## gaseous RhMe(CO)3, name: tricarbonyl(methyl)rhodium
ωB97M-V//ωB97X-D3(BJ) results
spin multiplicity of the ground state: 1